DFT results

orthorhombic CaLa₂Pd(110) in Pnma, No. 62, 9.0 Å thick by HSE06 => density of states N(E) averaged over approximately E_F ± 0.2 eV 0.963 states/eV per atom